According to r2SCAN, CaGa<sub>2</sub>Se<sub>2</sub>S<sub>2</sub> (space group Cccm) (T = 300 K) has a cubic force at classical thermal amplitudes (% of harmonic) of 17, a four-phonon percentage of the total scattering rate of heat-carrying phonons of 19 and an off-diagonal contribution to lattice thermal conductivity in percent of 12.

According to r2SCAN, PdGaCrO6 (space group P42nm) (at 300 K) has a lattice thermal conductivity of 17 W m⁻¹ K⁻¹, a monoisotopic lattice thermal conductivity of 17 W m⁻¹ K⁻¹, a lattice thermal conductivity at a grain size of 100 nm of 9.5 W m⁻¹ K⁻¹, a phonon thermal diffusivity of 5.7 mm²/s, an isochoric heat capacity per unit volume of 3.01 MJ/(m³ K) and a heat-capacity-weighted relative anharmonic linewidth (% of phonon frequency) of 1.4.